LC-ωPBE-D3(BJ)/SMD//B3LYP-D4 run on the aqueous cleavage of the Sn-N bond of Sn(OH)3-NHSn(OH)3 (a cluster model of the oxidised surface of a nitride of Sn) by HF2⁻, 3 further explicit waters, etchant at 1 mol/L, a path on which the metal first binds the new group (remark: this method missed its lab check; the change with temperature is unreliable; the metal has fewer neighbors than in many solids, so may react far more easily than its film; the metal may hold too few waters; ωB97M-V's barriers on metals are below measured ones; forms with a further bridge, which can be much lower, were left out) finished: log10 of the Eyring rate per bond in s⁻¹ (80 °C, 1 mol/L of etchant) = 1.7
r²SCAN on HSE06 geometries run on alpha-GaN, point defect Pt_{i}, charge +3, spin 1/2, about C1 symmetry, nucleus: Ga with 4 N at 1.82 to 2.22 Å, 1 Pt at 2.40 Å and 2 Ga at 2.63 to 2.73 Å, 2.4 Å from the atom with the most spin (remark: this charge is never the stable one; the isotropic part lacks core polarization; in a test radical the isotropic part was over 25% off the all-electron value) finished: isotropic ⁶⁹Ga hyperfine coupling a = -57.1 MHz, axial ⁶⁹Ga hyperfine coupling b (A∥ = a + 2b) = 3.63 MHz
DFT (r2SCAN) run on amorphous ternary oxide containing indium and zinc in a mole ratio of 1 to 5, H atom (neighbours In at 1.78 Å (which has 5 O); nearest O at 2.61 and 2.73 Å) at interstitial H (charge -1; as H on metal; nearest metals In at 1.8 Å, Zn at 2.7 Å, In at 2.8 Å, Zn at 2.9 Å and Zn at 2.9 Å) (remark: such values missed their lab check, which had only other elements; a learned potential made the glass; usually not the lowest form at this charge; includes a lasting rearrangement of the glass) finished: quadrupole coupling C_Q of ²H = 0.047 MHz, field-gradient asymmetry η = 0.04
rev-vdW-DF2//r²SCAN+rVV10 run on hydroxylated α-Al2O3 (0001) with a bridging OH density of 15.3 nm⁻², reaction O-H* + O-Al(acac)2* → (O)2Al(acac)* + Hacac (later ligand exchange; following O-H* + Al(acac)3 → O-Al(acac)2* + Hacac; the grafted Al is bonded to one O and two OH of the surface), periodic cell with a 1.37 nm² cross section (remark: not checked against measurements) finished: reaction energy (to the separated products) = 1.67 eV, reaction energy (to the separated products, at the best site found) = 0.95 eV, reaction energy (to the adsorbed products, before desorption) = 0.40 eV, desorption energy of the gaseous product = 1.28 eV